According to rev-vdW-DF2, CH₃_ad on N-term. ε-TaN(10-11) has a shortest C–Ta bond length between adsorbate and surface of 2.18 Å and a longest carbon-hydrogen bond length in the adsorbate of 1.11 Å.